With B3LYP-D4/C-PCM, we obtain for the third transition state in the aqueous cleavage of the Si-O bond of Si(CH3)(OH)2-OSi(OH)3 (a cluster model of a low-k organosilicate) by HF2⁻ (3 further explicit waters, etchant at 1 mol/L, associative path; at this point: Si-O breaks) a distance between the central Si and the leaving O of 2.245 Å and an imaginary-mode frequency ν_i (magnitude) of 102 cm⁻¹. With harmonic transition-state theory on rev-vdW-DF2, we obtain for Me-amd* + NH3* → HMe-amd* + NH2* on the Ni(111) surface (HMe-amd: N,N'-dimethylacetamidine, Me-amd: N,N'-dimethylacetamidinate) (remark: this method missed its lab check on barriers) a log10 of the forward rate constant in s⁻¹ at 200 °C, per site at unit coverages of 3.6, a log10 of the forward rate constant in s⁻¹ at 300 °C, per site at unit coverages of 4.8, a log10 of the forward rate constant in s⁻¹ at 400 °C, per site at unit coverages of 5.6 and a lg(k_rev/s⁻¹) at 300 °C, site-normalised, unit coverages of 9.7. With PBEsol ΔSCF on r²SCAN+rVV10 geometries, we obtain for a surface Ru atom (bonded to 6 Al and 4 Ru, and to O of the adsorbate; 0.1 Å above the adsorbate-free surface's top heavy atom) beside intact adsorbed SiMe3(OH) on bare RuAl(110) (coverage 1.00 per nm²) (remark: its lab check passed, but had no case like this) a Ru 3d5/2 binding energy shift relative to the substrate peak of 0.12 eV. Calculations on the reaction N-H* + Ru(EtCp)2 → N-Ru(EtCp)* + EtCpH (Ru(EtCp)2 = bis(ethylcyclopentadienyl)ruthenium) at a full inhibitor layer of benzoic acid (bound by PhCOOH + NH2* → C7H5O2* + NH3; 4.3 per nm²) on amorphous Si3N4 with 4.3 NH2 and 4.3 NH per nm² (1.16 nm² cell, gas at 10 Pa) with transition-state theory on rev-vdW-DF2//r²SCAN+rVV10 (remark: not checked against measurements; from a constrained structure, not a true saddle; its edge-sharing tetrahedra may be unusually reactive; one patch of a glass that a learned potential made; the slab has a lower form; with estimated vibrations) yield an Arrhenius activation energy for reaction from the adsorbed state (250 °C) of 9.90 eV, a log10(k/s⁻¹) from the adsorbed state at 250 °C of -82.4 and a log10 of the reaction probability per surface collision at 250 °C of -95.6.